Simulation summary

crystal, symmetry, system, method, remark, result
pilsenite (Bi4Te3), R-3m, "(11-20) surface, 6.7 Å film", r²SCAN, -, E_vac − EF 4.42 eV
Y₂Ga₆As₃N₅, "Amm2, No. 38", -, PET-MAD-S 1.6 (machine-learned potential), -, Debye temperature ΘD from the average sound velocity 413.1 K
Pb₃Sn₂STe₄, "R3m, No. 160", "(112̄0) slab, 8.9 Å slab", HSE06, -, calculated Eg (direct) 1.461 eV
LaPdAg₂In₄, "R3̄m, No. 166", "(101̄0) slab, 6.7 Å slab", r2SCAN+SOC, -, DOS within ~0.2 eV of EF 0.527 states/eV per atom
Ta₃W, "R3̄m, No. 166", "neutral H at an interstitial site, 32-atom supercell, W-rich conditions", GGA-PBEsol, -, formation enthalpy -0.30 eV
Cr3C, Pnma, "(001) surface, 6.7 Å film", r2SCAN+rVV10, -, surface energy 3.35 J/m^2
Ca₈As₅P, "I4̄, No. 82", -, r²SCAN, -, a 8.876 Å; c-axis lattice parameter 8.909 Å
TiNb2WC2, Pm, "neutral W vacancy (site 2 of 2), 24-atom cell", BEEF-vdW, -, DOS within ~0.4 eV of EF 0.642 states/eV per atom
MgAl₂Se₂S₂, "C2, No. 5", -, r²SCAN, -, CBM effective mass 0.26 m0
Hf2RuSi2, P4/mbm, "(100) surface, 15.6 Å film", HSE06, -, E_vac − EF 4.17 eV
CoPtNi₂, "I4̄m2, No. 119", "(100) slab, 3.6 Å slab", GGA-PBEsol, -, E_vac − EF 5.20 eV
SrAlInGe2O8, P3, -, r2SCAN+D3(BJ), -, calculated Eg 3.29 eV
PtGeTe, "P2₁3, No. 198", "(001) slab, 9.4 Å slab", GGA-PBEsol, -, E_vac − EF 4.71 eV
NbO, -, "(110)-oriented film, thickness ~10 Å, W replacing the outermost Nb atoms", LDA, -, E_vac − EF 4.41 eV
IrPt₂S₆, "C2/m, No. 12", "two-dimensional crystal, 1-layer-thick film", MS1, doubtful: it includes the strain energy of another functional's geometry, enthalpy of formation -0.27 eV per atom
Ti₂V₂W₃, "R3̄m, No. 166", "neutral Ti vacancy, 28-atom supercell", SOGGA, -, DOS within ~0.4 eV of EF 1.253 states/eV per atom